Computed values

SCAN gives NbTaW₂ (C2/m, monoclinic) (ordered C2/m structure with 44% unlike-atom pairs) (remark: doubtful: it includes the strain energy of another functional's geometry) a formation energy of -0.03 eV/atom. r2SCAN predicts that CuHg₂Zr (F4̄3m, cubic) (under biaxial strain of +3% in the (001) plane, other dimensions fixed) has a density of states within about 0.2 eV of the Fermi level of 0.421 states/eV per atom, a mean Fermi velocity of 5.666 10⁵ m/s, an energy relative to the unstrained cell of 21.82 meV/atom and a mean in-plane stress, positive in tension of 5.965 GPa. revPBE gives HfP₂S₆ (Fdd2, orthorhombic) a calculated band gap of 2.45 eV. PET-MAD-S 1.6 (machine-learned potential) gives Hf₂N₄NbTa (P6̄m2, hexagonal) (ordered P6̄m2 structure with 20% unlike-atom pairs) a shear modulus (Hill average) of 182.8 GPa, a Young's modulus (Hill average) of 438.5 GPa, a highest zone-centre vibration of the computed cell of 667.6 cm⁻¹, an energy relative to the P3m1 order with 20% unlike pairs of 1.096 meV/atom, a Poisson's ratio (Hill average) of 0.200 and a longitudinal speed of sound in a polycrystal of 6.141 km/s. RPBE+D3 gives wurtzite AlN (P63mc) a lowest optical phonon at the zone centre (negative if imaginary) of 234.8 cm⁻¹. PBE gives L10 MnPt a density of states within about 0.4 eV of the Fermi level of 0.546 states/eV per atom and a largest spin moment on one atom of 3.520 μB. Experimentally, it has an ordered moment of 4.3 μB (for Mn, neutron diffraction). PBE gives HfZrN2 (P4/mmm) an elastic Debye temperature of 554.4 K. PBE+D3(BJ) predicts that Hf5S6Se2Te2 (Cm) (-1% uniaxial strain along [100]) has a calculated band gap of 0.00 eV.